DFT results

BaMgBiF (P4/nmm), (100) surface, 13.9 Å film
functional: r2SCAN+D3(BJ)-ATM
surface energy σ: 0.73 J m-2

ScIn3GaN5(100) surface (Imm2, orthorhombic), d_slab = 6.9 Å
functional: vdW-DF2
remark: doubtful: it includes the strain energy of another functional's geometry
surface energy σ: 1.28 J m-2

SrMgPtGa2(100) surface (Imm2, orthorhombic), d_slab = 4.4 Å
functional: r2SCAN+SOC
remark: doubtful: it includes the strain energy of another functional's geometry
surface energy σ: 0.88 J m-2

LiAuS2(100) surface (C2/m, monoclinic), d_slab = 16.8 Å
functional: SCAN
remark: doubtful: it includes the strain energy of another functional's geometry
surface energy σ: 0.24 J m-2

Sc4PtNi2Au (R-3m), (10-10) surface, 3.9 Å film
functional: r2SCAN
surface energy σ: 1.50 J m-2

Ba2GeO2S2(010) surface (P21/m, monoclinic), d_slab = 15.3 Å
functional: MACE-MPA-0+D3(BJ) (machine-learned potential)
surface energy σ: 0.65 J m-2

RbLi2BiCl6(11-20) surface (R-3, rhombohedral), d_slab = 9.9 Å
functional: HSE06
surface energy σ: 0.16 J m-2

BaPdO3(100) surface (C2/m, monoclinic), d_slab = 19.5 Å
functional: r2SCAN+rVV10
surface energy σ: 0.68 J m-2

Rh2Sb(100) surface (Pnma, orthorhombic), d_slab = 5.7 Å
functional: r2SCAN+D3(BJ)-ATM
surface energy σ: 1.15 J m-2

Ag2HgGeSe4(100) surface (I-42m, tetragonal), d_slab = 14.7 Å
functional: vdW-DF-C09
remark: doubtful: it includes the strain energy of another functional's geometry
surface energy σ: 0.61 J m-2

Pb4S3Se(001) surface (Pmmn, orthorhombic), d_slab = 16.8 Å
functional: HSE06
surface energy σ: 0.27 J m-2

ZrNi2Cu(100) surface (I4/mmm, tetragonal), d_slab = 5.7 Å
functional: r2SCAN+rVV10
surface energy σ: 2.40 J m-2

MnGaAl2 (I4/mmm), (100) surface, 7.5 Å film
functional: SOGGA
remark: doubtful: it includes the strain energy of another functional's geometry
surface energy σ: 1.79 J m-2

PdPtGe(100) surface (I-4m2, tetragonal), d_slab = 4.0 Å
functional: LDA
remark: doubtful: it includes the strain energy of another functional's geometry
surface energy σ: 1.68 J m-2

PbClBr(001) surface (Pnma, orthorhombic), d_slab = 13.7 Å
functional: PBEsol
remark: doubtful: the cell, or its vacuum, may be too small for this result
surface energy σ: 0.18 J m-2

Rh3Ni7 (C2/m), (110) surface, 13.8 Å film
functional: r2SCAN
remark: doubtful
surface energy σ: 2.46 J m-2